Calculated properties

Q: What does r²SCAN with spin–orbit coupling give for gamma-CuTi (space group P4/nmm, #129) (remark: not checked against measurements)?
A: The AFS (sum of spin-up and spin-down) is 27.2 Å⁻², the average Fermi velocity is 4.27 ×10⁵ m/s and the Fermi-level DOS per atom is 0.592 states/(eV atom).

Task: estimate the GGA-PBEsol result for L21 AlHfNi2 (remark: not checked against measurements).
Answer: AFS (sum of spin-up and spin-down) 32.9 Å⁻², average Fermi velocity 4.27 ×10⁵ m/s and Fermi-level DOS per atom 0.695 states/(eV atom)

Task: estimate the r²SCAN result for cubic RhSi (space group P213, #198) (remark: not checked against measurements).
Answer: AFS (sum of spin-up and spin-down) 4.00 Å⁻², average Fermi velocity 3.32 ×10⁵ m/s and Fermi-level DOS per atom 0.125 states/(eV atom)

Task: estimate the r²SCAN result for Be2Hf (space group P6/mmm, #191) (remark: not checked against measurements; the lattice has imaginary phonons at 295 K in one or more functionals).
Answer: AFS (sum of spin-up and spin-down) 33.8 Å⁻², average Fermi velocity 5.69 ×10⁵ m/s and Fermi-level DOS per atom 0.493 states/(eV atom)

Q: What does RPBE give for CrB-type AlZr (remark: not checked against measurements)?
A: The AFS (sum of spin-up and spin-down) is 23.2 Å⁻², the average Fermi velocity is 4.84 ×10⁵ m/s and the Fermi-level DOS per atom is 0.660 states/(eV atom).

Q: What does HSE06 give for Ni2LuSi2 (space group I4/mmm, #139) (remark: not checked against measurements)?
A: The AFS (sum of spin-up and spin-down) is 31.6 Å⁻², the average Fermi velocity is 7.08 ×10⁵ m/s and the Fermi-level DOS per atom is 0.468 states/(eV atom).

Q: What does r²SCAN with spin–orbit coupling give for SnNb2C MAX phase (space group P63/mmc, #194) (remark: not checked against measurements)?
A: The AFS (sum of spin-up and spin-down) is 26.2 Å⁻², the average Fermi velocity is 7.08 ×10⁵ m/s and the Fermi-level DOS per atom is 0.403 states/(eV atom).

Task: estimate the r²SCAN with spin–orbit coupling result for D022-Ga3Ti (space group I4/mmm, #139) (remark: not checked against measurements).
Answer: AFS (sum of spin-up and spin-down) 21.4 Å⁻², average Fermi velocity 6.80 ×10⁵ m/s and Fermi-level DOS per atom 0.325 states/(eV atom)